{"formula": "w-aluminum nitride", "case": "ε_biax = +1.5% in the (0001) plane", "xc": "DFT-PBE", "a [angstrom]": 3.176, "c lattice constant [angstrom]": 4.974, "volumetric mass density [g/cc]": 3.134, "average distance from each atom to its closest neighbor [angstrom]": 1.918, "shortest center-to-vertex distance in the Al coordination polyhedron [angstrom]": 1.918, "longest Al bond length in the first coordination shell [angstrom]": 1.920, "measured": "unstrained AlN (wurtzite, P63mc): a = 3.112, c = 4.981 Å, density = 3.3 g/cm³ (298 K)"}